{"compound": "triclinic magnesium metasilicate (MgSiO3)", "space_group": "#2", "observed": "MgSiO3 (phase not stated): static permittivity 6 (ceramic, at 1 MHz)", "method": "DFT-r2SCAN", "εs": 10.4}
{"compound": "MgNiSiO4 olivine", "observed": "static permittivity 6.61 (olivine, ceramic, microwave frequency, 91.1% dense, Hakki-Coleman resonator)", "method": "r²SCAN+U, with HSE06's ε∞", "εs": 7.0}
{"compound": "tetragonal Cu2InBSe4", "space_group": "#82", "method": "r²SCANh", "εs": 10.5}
{"compound": "cubic caesium aluminate (CsAlO2)", "space_group": "#227", "method": "r²SCAN0", "εs": 10.8}